DFT results

The (110) surface plane of Au₂CuPd₂ (C2/m) (3.5 Å thick layer) was studied in DFT (r2SCAN), where its mean density of states in a window of roughly ±0.2 eV centred on E_F equals 0.500 states/eV per atom. Within DFT (r2SCAN), the (112̄0) surface plane of ordered TiW₀.₅Mo₀.₅C₂ (R3m) (6.1 Å thick layer) is found to have a mean density of states in a window of roughly ±0.2 eV centred on E_F of 0.382 states/eV per atom. Within DFT (r2SCAN), the (0001) surface plane of Pd₂Sc₂Sn (R3̄m) (14.7 Å thick layer) is found to have a mean density of states in a window of roughly ±0.2 eV centred on E_F of 0.578 states/eV per atom. The (110) surface plane of AuRu₂Y₃ (P4/mmm) (4.8 Å thick layer) was studied in DFT-LDA (remark: doubtful), where its mean density of states in a window of roughly ±0.2 eV centred on E_F equals 0.693 states/eV per atom. BaMg (P4/mmm) was studied in HSE12s, where its mean density of states in a window of roughly ±0.2 eV centred on E_F equals 0.742 states/eV per atom and its mean Fermi velocity ⟨v_F⟩ equals 5.713 10⁵ m/s. The (110) surface plane of Hf₄MoPd (P4/mmm) (4.7 Å thick layer) was studied in DFT (r2SCAN) (remark: doubtful), where its mean density of states in a window of roughly ±0.2 eV centred on E_F equals 0.967 states/eV per atom. The (101̄0) surface plane of MoSiV (P6̄2m) (17.2 Å thick layer) was studied in DFT-LDA, where its mean density of states in a window of roughly ±0.2 eV centred on E_F equals 0.676 states/eV per atom. The (110) surface plane of Cu₂GaMn (Fm3̄m) (6.2 Å thick layer) was studied in BEEF-vdW, where its mean density of states in a window of roughly ±0.2 eV centred on E_F equals 0.437 states/eV per atom and its maximum atom-resolved spin moment equals 3.800 μ_B. A (100) slab of Ag₅MgSr (thickness ≈ 7 Å, Li substituted for the outermost Ag) was studied in BLYP, where its mean density of states in a window of roughly ±0.2 eV centred on E_F equals 0.493 states/eV per atom. A (110) slab of AlNbRh₂ (~8 Å thick) was studied in optB88-vdW, where its mean density of states in a window of roughly ±0.2 eV centred on E_F equals 0.830 states/eV per atom. Within DFT-LDA, the (110) surface plane of Ni₃Sc₂Y (P4/mmm) (4.5 Å thick layer) is found to have a mean density of states in a window of roughly ±0.2 eV centred on E_F of 0.763 states/eV per atom. Within DFT (PBEsol), the (100) surface of Ni5Al3 (Pbam) (7.4 Å film) is found to have a mean density of states in a window of roughly ±0.2 eV centred on E_F of 0.587 states/eV per atom. Within DFT (r2SCAN), CaLa₂Mg₅ (I4/mmm) is found to have a mean density of states in a window of roughly ±0.2 eV centred on E_F of 0.744 states/eV per atom. Within DFT (PBEsol), the (001) surface plane of Ag₃Au₂In₂ (C2/m) (13.1 Å thick layer) (remark: doubtful) is found to have a mean density of states in a window of roughly ±0.2 eV centred on E_F of 0.388 states/eV per atom. Within DFT (r2SCAN), the (101̄0) surface plane of IrRu₂ (P3̄m1) (7.0 Å thick layer) is found to have a mean density of states in a window of roughly ±0.2 eV centred on E_F of 1.208 states/eV per atom. The (001) surface plane of Ni₂Si₄Ti₃ (C2/m) (13.6 Å thick layer) was studied in hybrid DFT (HSE06), where its mean density of states in a window of roughly ±0.2 eV centred on E_F equals 0.398 states/eV per atom.